YHOS (space group P21/m), Zr substituting for Y, 1 in 8 / r²SCAN+D3(BJ) (remark: doubtful: it includes the strain energy of another functional's geometry) / substitution energy 2.43 eV
V2Ru (space group I4/mmm), Os substituting for Ru, 1 in 9 / hybrid DFT (HSE06) (remark: doubtful: it includes the strain energy of another functional's geometry) / substitution energy -0.10 eV
tetragonal tin monoxide, boron on the tin site (B_Sn), 1 out of 16 / SevenNet-l3i5 (machine-learned potential) (remark: doubtful: it includes the strain energy of another functional's geometry) / substitution energy -0.83 eV
ZnCu2AuY4 (space group R-3m), cadmium on the gold site (Cd_Au), 1 out of 4 / DFT (r2SCAN) / substitution energy 1.30 eV
ThNa2K2O4 (space group C2/m), calcium on the potassium site (Ca_K), 1 out of 6 / DFT (r2SCAN) / substitution energy -1.20 eV
CuAs7PS7Br (space group P2_1/c), tellurium on the bromine site (Te_Br), 1 out of 4 / HSE06+D3(BJ) / substitution energy 2.46 eV
Al3Ga2As2Sb3 (space group R3m), tin on the aluminum site (Sn_Al) (next to 3 As and 1 Sb), 1 out of 12 / r²SCAN+SOC / substitution energy 1.32 eV
BaCaGe (space group Pnma), Na substituting for Ca, 1 in 8 / DFT (r2SCAN) / substitution energy 1.17 eV
copper(I) phosphide (Cu3P) (space group P6_3cm), arsenic on the phosphorus site (As_P), 1 out of 6 / MACE-MPA-0 (machine-learned potential) / substitution energy 0.39 eV
melilite-type CuBa2Ge2O7, nitrogen on the oxygen site (N_O) (next to 2 Ge), 1 out of 28 / r²SCAN+rVV10 / substitution energy 4.79 eV
AlBa2Te4 (space group P2_1/m), bromine on the tellurium site (Br_Te) (site 1 of 3), 1 out of 16 / r²SCAN+SOC (remark: doubtful: it includes the strain energy of another functional's geometry) / substitution energy -0.94 eV
GaIn3Sc2N6 (space group P3m1), magnesium on the indium site (Mg_In) (site 1 of 3), 1 out of 9 / MACE-MPA-0 (machine-learned potential) / substitution energy -2.57 eV
CdGePAs (space group Cc), selenium on the phosphorus site (Se_P), 1 out of 8 / r²SCAN+D3(BJ)-ATM / substitution energy 0.36 eV
Pt2PdZn4 (space group I4/mmm), Li substituting for Zn, 1 in 16 / r²SCAN+SOC (remark: doubtful: it includes the strain energy of another functional's geometry) / substitution energy -0.25 eV
titanium monoselenide (TiSe) (space group P-6m2), iodine on the selenium site (I_Se), 1 out of 18 / r²SCAN+D3(BJ)-ATM / substitution energy 2.47 eV
CaPdPtGe2 (space group I-4m2), Au substituting for Pd, 1 in 5 / hybrid DFT (HSE06) / substitution energy 1.00 eV
SnTi3O8 (space group P2), chlorine on the oxygen site (Cl_O) (site 2 of 4), 1 out of 32 / r²SCAN+D3(BJ)-ATM (remark: doubtful: it includes the strain energy of another functional's geometry) / substitution energy 3.59 eV
GaRh2Hf (space group P4/mmm), palladium on the rhodium site (Pd_Rh), 1 out of 16 / DFT (r2SCAN) / substitution energy 0.83 eV
Ag2TiHf (space group P4mm), molybdenum on the hafnium site (Mo_Hf), 1 out of 8 / SOGGA / substitution energy 1.39 eV
NiBa2P (space group R3m), strontium on the barium site (Sr_Ba) (site 2 of 2), 1 out of 14 / DFT (PBEsol) / substitution energy -0.02 eV
Al3Rh (space group P6_3/mmc), silicon on the aluminum site (Si_Al) (3-fold site), 1 out of 24 / DFT (PBEsol) / substitution energy 0.63 eV
W2TaTi2N5 (space group P3m1), carbon on the nitrogen site (C_N) (next to 3 Ta and 3 Ti), 1 out of 20 / PET-MAD-S 1.6 (machine-learned potential) / substitution energy 2.17 eV
Mg4RhAu2Ag (space group R-3m), Ca substituting for Mg (next to 3 Ag, 4 Au, 6 Mg and 1 Rh), 1 in 16 / rev-vdW-DF2 (remark: doubtful: it includes the strain energy of another functional's geometry) / substitution energy 0.25 eV
TiS2 (space group I41/amd), Pd substituting for Ti, 1 in 8 / hybrid DFT (HSE06) (remark: doubtful: it includes the strain energy of another functional's geometry) / substitution energy 4.06 eV